exchange reaction HfH(CH₃O)₃(g) + BH₃(g) → HfH₂(CH₃O)₂(g) + BH₂OCH₃(g)
functional: collision-limit rate theory on r2SCAN-D4//ωB97X-D3(BJ)
remark: not checked against measurements; no saddle was found, and the real rate may be far lower; the pair may be trapped as a complex
upper-bound log₁₀[k_∞(100 °C)/(cm³ molec⁻¹ s⁻¹)]: -12.2
upper-bound log₁₀[k_∞(200 °C)/(cm³ molec⁻¹ s⁻¹)]: -11.2
upper-bound log₁₀[k_∞(300 °C)/(cm³ molec⁻¹ s⁻¹)]: -10.5
upper-bound log₁₀[k_∞(400 °C)/(cm³ molec⁻¹ s⁻¹)]: -10.0

2H-tungsten disulphide [P6₃/mmc, No. 194], Ta-for-W substitution adjacent to the S vacancy, 2H polytype, at the measured lattice, charge -1, atom: S with 2 W at 2.38 Å and 1 Ta at 2.41 Å, 2.4 Å from the defect
functional: HSE06 ΔSCF on r2SCAN geometries
remark: such values missed their lab check, which had only other elements
S 2p BE shift vs. pristine crystal: -0.84 eV

rutile titania, Re-for-Ti substitution
functional: hybrid DFT (HSE06)
remark: this charge state isn't settled
nearest-neighbor Re-O distance (charge state 0): 2.00 Å
off-centre displacement of the Re atom at charge 0: 0.00 Å

Ge(100)-(2×1), with one H on each dimer atom, etch step (*Ge)2(*GeH)GeH + Br(g) → (*Ge)2(*GeH)Ge• + HBr(g) (Br• taking H), 1.28 nm² cell
functional: rev-vdW-DF2//r2SCAN+rVV10
remark: r2SCAN+rVV10 missed its lab check on barriers; no saddle was found; semilocal DFT tends to lower or remove radicals' barriers; the barrier from the intact adsorbed state is unknown; the path is probably at a poor site
largest forward energy span between any two states of the reaction profile, including desorption: 0.29 eV

H in place of one Rh atom 5.2 Å below the Rh(110) surface, H sits at the side of the vacancy, whose formation is included
functional: RPBE on rescaled rev-vdW-DF2 geometries
remark: the same calculation in rev-vdW-DF2 missed its lab check on pure metals
E_f(H_Rh) with μ_H = ½ E(H₂, g) and μ_Rh from bulk Rh: 1.53 eV

surface decomposition of CO₂* to CO* + O* on the Al termination of Ni₂Al₃(10-11)
functional: rev-vdW-DF2
remark: not checked against measurements
reaction energy E_rxn, non-interacting separate adsorbates: -0.93 eV

La substituting for Hf in a TiN(001)/monoclinic HfO₂(010)/TiN(001) stack carrying 7.5 extra O atoms per nm², 7-fold O-coordinated site in m-HfO₂, 8.5 Å from the electrode's outermost plane at interface 1, 9.4×10¹³ cm⁻²
functional: DFT (r2SCAN)
remark: one site in one model; not checked against measurements
formation energy E_form at the metal electrode's Fermi level (chemical potentials from dhcp La and hcp Hf): 1.97 eV

the aqueous oxidation of the In-As bond of In(OH)2(H2O)-AsH2 (a cluster model of InAs) by H2O2, 1 further explicit water, etchant at 1 mol/L, multistep oxidation
functional: LC-ωPBE-D3(BJ)/SMD//B3LYP-D4
remark: this method missed its lab check; the metal has fewer neighbors than in many solids, so may react far more easily than its film; the metal may hold too few waters; ωB97M-V's barriers on metals are below measured ones
free energy of activation ΔG_act (25 °C, max. rise from reactants or any prior minimum): 138.4 kJ mol⁻¹
log10 of the per-bond transition state theory rate in s⁻¹ at 25 °C in 1 M etchant: -11.5

InAl3As4 [P-43m], B on Al's site, an ordered alloy
functional: DD-RSH-CAM
only stable charge state q: 0.00 e

polar orthorhombic Hf₀.₇₅Zr₀.₂₅O₂ (space group 29) with cation-site Gd at 6.25% and compensating O vacancies on 1.56% of the O sublattice, unstressed, one Hf₂₃Zr₇Gd₂O₆₃ special quasi-random structure, single-domain, long axis labelled 1, positive 3 along the polarization relative to the fluorite parent phase
functional: DFT (LDA)
remark: not checked against measurements
piezoelectric coefficient d33: -3.0 pm/V
piezoelectric coefficient d31: -0.5 pm/V
piezoelectric coefficient d32: -2.4 pm/V
piezoelectric coefficient d15: -1.2 pm/V
piezoelectric coefficient d24: 8.1 pm/V
effective piezoelectric coefficient d33,f of a clamped film along c: -4.06 pm/V

diamond cubic Si [Fd-3m], Sn on Si's site next to interstitial Ni, charge +1, spin 1/2, about Cs symmetry, nucleus: Si with 4 Si at 2.34 to 2.37 Å, 4.46 Å from the atom with the most spin, mean of 2 alike
functional: DD-PBE0 on HSE06 geometries
remark: sensitive to the k-mesh; the isotropic part lacks core polarization
isotropic HFCC of ²⁹Si: -3.25 MHz
anisotropic part b of the silicon-29 hyperfine interaction (where A∥ = a + 2b): -2.68 MHz

reaction Ru(chd)(CO)3* → Ru(CO)3* + chd* on Al-terminated RuAl(100) precovered with 14.9 Al per nm², 1.61 nm² cell, chd: 1,3-cyclohexadiene
functional: harmonic transition-state theory on RPBE//rev-vdW-DF2
remark: the surface itself rearranges; the layer is metastable; DFT didn't follow the whole path; may be too fast, as any rise to the separated fragments isn't counted; the reactant is unbound in this method, so this means little
log10 of the rate constant of the forward reaction in s⁻¹ at 200 °C: -1.0
log10 of the rate constant of the forward reaction in s⁻¹ at 300 °C: 1.2
log10 of the rate constant of the forward reaction in s⁻¹ at 400 °C: 2.8

As₂Se₃ (amorphous), reaction As-Se + H2 → As-H + H-Se of one molecule with one As-Se bond, for one 2.67 Å As–Se bond chosen for its low-energy transition state, attacked As coordinated by 3 Se, leaving Se by 2 As, As–Se–As angle 108°
functional: PBE0-D3(BJ) on r2SCAN+rVV10 geometries
remark: the same calculation in r2SCAN+rVV10 missed its lab check on reaction energies; a learned potential made the glass
ΔE_rxn (vs. free molecule + empty glass, negative = favourable): 0.40 eV

the gas-phase ligand exchange Ir(acac)3 + BH3 → IrH(acac)2 + BH2OC(CH3)(CHC(CH3)(O)), acac: acetylacetonate
functional: PBE0-D3(BJ)//ωB97X-D3(BJ)
remark: not checked against measurements
molar reaction enthalpy Δ_rH at T = 298 K: -110.5 kJ mol⁻¹

pristine Mo(110), band of the umbrella of CH3 bonded to N (2 modes per cell) at the reacting site before the step NMe2* + H* → HNMe2 (earlier: HNMe2 dissociates at a bond to H), A_cell = 1.1 nm²
functional: DFT-PBEsol
remark: not checked against measurements
IR intensity per cell with the field normal to the surface: 1.3 km/mol

Co atom dissolved interstitially in amorphous Zr₂Al₂O₇, net charge 0, mean of the cells
functional: r2SCAN+rVV10 on r2SCAN geometries
remark: not checked against measurements; a learned potential made the glass; charge or spin leaves the guest in some cells; a lower path may be missing
effective migration barrier over 10 Å, measured from the lowest site: 1.96 eV